{"formula": "calcium pyrotantalate (Ca2Ta2O7)", "sg": "#227", "case": "-1% (001) biaxial strain", "xc": "PBEsol", "computed Eg^dir [eV]": 2.336}